Calculated properties

formula	symmetry	system	theory	calculated band gap [eV]	lab value
rock-salt ZrN	Fm-3m	-1.5% biaxial strain in the (001) plane	r2SCAN	0.00	unstrained ZrN (NaCl type, Fm-3m): band gap 0 eV (a metal, no gap)
SrGaSiH	P3m1	+3.6% biaxial strain in the (0001) plane, other dimensions held	HSE06@PBE	0.73	-